Calculated properties

Compound  Case  Method  Remark  Bader charge of Ta (ground state) [e]  Bader charge of Ta (with the core hole, counting its charge) [e]
uncovered (110) face of tantalum  surface Ta atom (bonded to H and 10 Ta, and to N of the adsorbate; level with the adsorbate-free surface's top heavy atom) beside the adsorbed product of the step NH3 → NH2* + H* (NH3 dissociates at a bond to H), coverage 0.81 per nm²  r2SCAN on r2SCAN+rVV10 geometries  the product may have lower forms  0.38  -0.32